Computed values

We ran DFT-r2SCAN on K2ZnOsO6 in Fm-3m and found that its D_calc is 5.77 g cm⁻³, its decomposition energy ΔEd (compound minus competing phases) is 64 meV atom⁻¹ and its E_coh is 4.30 eV per atom.

When NaIr(HF2)2F2 in C2/m is calculated with DFT-r2SCAN, the D_calc is 4.41 g cm⁻³, the decomposition energy ΔEd (compound minus competing phases) is 95 meV atom⁻¹ and the E_coh is 3.65 eV per atom.